When ordered Si<sub>0.5</sub>Ge<sub>0.125</sub>Sn<sub>0.375</sub> (space group P2, No. 3) is calculated with BEEF-vdW, the ΔH<sub>f</sub> is 0.16 eV atom⁻¹. We ran r2SCAN meta-GGA on NaAgAu<sub>2</sub>Se<sub>2</sub> (space group C2/m, No. 12) and found that its CBM effective mass is 0.36 m0. When ZrOSe (space group P4/nmm, No. 129) is calculated with MN15, the theoretical minimum direct energy gap is 2.957 eV. When BaSrPdAg (space group Amm2, No. 38) ((001)-plane biaxial strain: +1%) is calculated with DFT (PBEsol), the N(E) within ~0.2 eV of E<sub>F</sub> is 0.533 states/eV per atom, the average v<sub>F</sub> is 4.775 10⁵ m/s, the total energy per atom referenced to zero strain is 0.960 meV atom⁻¹ and the average in-plane stress (σ<sub>xx</sub> + σ<sub>yy</sub>)/2 (tensile > 0) is 0.519 GPa.